compound & space group & case & functional & volume per atom [Å^3/atom] \\
\hline
Cs2Au2Br5F & Fmm2, orthorhombic & - & PET-MAD-S 1.6 (machine-learned potential) & 32.8 \\
CdZn7O8 & Amm2 & - & GGA-PBEsol & 12.2 \\
TiFe2Co2Ni7 & P-4m2, tetragonal & - & MACE-MPA-0 (machine-learned potential) & 11.4 \\
YSc3AlN5 & Imm2, orthorhombic & +1.2% (010) biaxial strain & MACE-MPA-0 (machine-learned potential) & 11.8 \\
zinc-blende HfC & F-43m, cubic & - & WC & 15.6 \\
HfTaTiO6 & Imm2, orthorhombic & - & MACE-MPA-0 (machine-learned potential) & 10.3 \\
ZrRuN2 & R-3m, rhombohedral & uniaxial strain ∥ [11-20]: +1.5% & optB88-vdW & 10.8 \\
GeSi3O8 & P312, trigonal & - & PET-OMAD-S+D3(BJ) (machine-learned potential) & 15.8 \\